## MgCdGe2As4 (I-4, tetragonal), at 2 GPa
DD-r²SCANH results
calculated band gap: 1.30 eV

## Li2InAlS2Se2 (C2, monoclinic)
PET-OMat-S (machine-learned potential) results
remark: without LO-TO splitting
highest Γ-point phonon frequency: 410 cm^-1

## CaZrSb (P4/nmm, tetragonal)
DFT-r2SCAN results
electrical resistivity at 300 K: 26.2 μΩ cm

## CrCu3 (Fm-3m, cubic)
DFT-r2SCAN results
remark: not the ground state
electronic density of states near the Fermi level (within about 0.2 eV): 0.387 states/eV per atom
average Fermi velocity: 6.838 10⁵ m/s
spin polarisation near the Fermi level: -10.23 %
largest on-site spin moment: 3.467 Bohr magnetons